Calculated properties

When Ti substituting for Y (17-fold site) in YSi3 (I4/mmm) (1 in 8) is calculated with SOGGA, the substitution energy E_sub is 1.45 eV.
When Hf substituting for Sc in Cs2ScCl5 (P4/mmm) (1 in 4) is calculated with MACE-MPA-0 (machine-learned potential), the substitution energy E_sub is 1.71 eV.